Computed values

When S substituting for Sb (site 2 of 5) in In4Ga4As3Sb5 in Pmm2 (1 in 10) is calculated with PET-OMat-S (machine-learned potential), the ΔE_sub is -0.40 eV.
When scandium incorporated on the titanium sublattice in monoclinic ordered Zr₀.₅Ti₀.₅Te₂ in #10 (substituted fraction x = 1/4) is calculated with r2SCAN-L (remark: doubtful: it includes the strain energy of another functional's geometry), the ΔE_sub is -1.13 eV.
We ran r2SCAN-L on sulfur incorporated on the selenium sublattice (5-fold site) in orthorhombic AgSe₃SrY in #63 (substituted fraction x = 1/18) (remark: doubtful: it includes the strain energy of another functional's geometry) and found that its ΔE_sub is -0.21 eV.
When zinc incorporated on the bismuth sublattice (next to 3 S) in trigonal Bi₃STe₂ in #164 (substituted fraction x = 1/18) is calculated with BEEF-vdW (remark: doubtful), the ΔE_sub is -0.01 eV.
When Se substituting for P (site 2 of 2) in MgP2 in Pna21 (1 in 16) is calculated with LDA (remark: doubtful: it includes the strain energy of another functional's geometry), the ΔE_sub is 0.52 eV.
When nickel incorporated on the gold sublattice in tetragonal AuRuTa in #107 (substituted fraction x = 1/9) is calculated with GGA-PBEsol, the ΔE_sub is 0.28 eV.
When Li substituting for Pd in SrPd2GeP in I4mm (1 in 10) is calculated with rev-vdW-DF2 (remark: doubtful: it includes the strain energy of another functional's geometry), the ΔE_sub is -0.10 eV.
When molybdenum incorporated on the tungsten sublattice in hexagonal NbSe₈TiW₂ in #187 (substituted fraction x = 1/8) is calculated with r²SCAN (remark: doubtful: it includes the strain energy of another functional's geometry), the ΔE_sub is -0.46 eV.
We ran rMS-RPBEl on molybdenum incorporated on the tungsten sublattice (site 1 of 3) in monoclinic NbSe₆Te₂W₃ in #6 (substituted fraction x = 1/6) (remark: doubtful: it includes the strain energy of another functional's geometry) and found that its ΔE_sub is -0.47 eV.
When C substituting for Si in β-MoSi2 in P6222 (1 in 18) is calculated with HSE (remark: doubtful: it includes the strain energy of another functional's geometry), the ΔE_sub is 4.15 eV.
We ran HSE on beryllium incorporated on the boron sublattice in rhombohedral B₂CdGeO₆ in #148 (substituted fraction x = 1/8) (remark: doubtful: it includes the strain energy of another functional's geometry) and found that its ΔE_sub is 3.35 eV.
When selenium incorporated on the arsenic sublattice (site 4 of 5) in monoclinic As₅GaIn₇Sb₃ in #6 (substituted fraction x = 1/10) is calculated with r2SCAN+SOC (remark: doubtful: it includes the strain energy of another functional's geometry), the ΔE_sub is 0.05 eV.
We ran MACE-MPA-0 (machine-learned potential) on platinum incorporated on the indium sublattice in zincblende InSb (substituted fraction x = 1/16) and found that its ΔE_sub is -0.01 eV.
When Ti substituting for Hf in HfCuGe2 in P4/nmm (1 in 8) is calculated with optPBE-vdW (remark: doubtful: it includes the strain energy of another functional's geometry), the ΔE_sub is 0.31 eV.
We ran SevenNet-l3i5 (machine-learned potential) on europium incorporated on the strontium sublattice (next to 12 Rh and 6 Zn) in orthorhombic Rh₅Sr₂Zn₅ in #47 (substituted fraction x = 1/4) and found that its ΔE_sub is -0.26 eV.
When germanium incorporated on the gallium sublattice (site 1 of 2) in tetragonal FeGa₂Ir₄Zn in #123 (substituted fraction x = 1/8) is calculated with SevenNet-l3i5 (machine-learned potential) (remark: doubtful: it relaxed to a cell whose proportions differ from the given one's by over 8%), the ΔE_sub is 0.48 eV.
We ran PET-OMat-S (machine-learned potential) on boron incorporated on the gallium sublattice (next to 4 N) in rhombohedral AlGa₅N₄P₂ in #146 (substituted fraction x = 1/10) and found that its ΔE_sub is 2.62 eV.
When Bi substituting for Ge (3-fold site) in La3Co2Ge4 in C2/m (1 in 12) is calculated with r2SCAN+SOC (remark: doubtful: it includes the strain energy of another functional's geometry), the ΔE_sub is 0.88 eV.
When a gallium substitutional (site 4 of 4) in cubic Mn in #217 (substituted fraction x = 1/29) is calculated with r²SCAN (remark: doubtful: the cells may be in different spin or electronic states, so their differences needn't come from the stated change), the ΔE_sub is 0.39 eV.
When phosphorus incorporated on the nitrogen sublattice (6-fold site) in orthorhombic Mg₃MnN₃ in #63 (substituted fraction x = 1/12) is calculated with r²SCAN, the ΔE_sub is 2.64 eV.
We ran optB88-vdW on molybdenum incorporated on the vanadium sublattice in cubic Co₃V in #221 (substituted fraction x = 1/8) (remark: doubtful: it includes the strain energy of another functional's geometry) and found that its ΔE_sub is 0.66 eV.
We ran WC on Mo substituting for Ta (site 3 of 4) in TaW in P-1 (1 in 16) (remark: doubtful: it includes the strain energy of another functional's geometry) and found that its ΔE_sub is -0.37 eV.
When tantalum incorporated on the tungsten sublattice (site 1 of 2) in monoclinic S₈SnVW₂ in #8 (substituted fraction x = 1/4) is calculated with HSE (remark: doubtful: it includes the strain energy of another functional's geometry), the ΔE_sub is -2.10 eV.
When scandium incorporated on the tellurium sublattice (3-fold site) in rhombohedral As₂GeTe₄ in #166 (substituted fraction x = 1/16) is calculated with HSE (remark: doubtful: it includes the strain energy of another functional's geometry), the ΔE_sub is -1.91 eV.